Simulation summary

Sn3SiO in Cmcm; MACE-MPA-0 (machine-learned potential) (remark: doubtful: it relaxed to a cell whose proportions differ from the given one's by over 8%; without LO-TO splitting); maximum zone-center phonon frequency (no LO-TO splitting) 287 cm⁻¹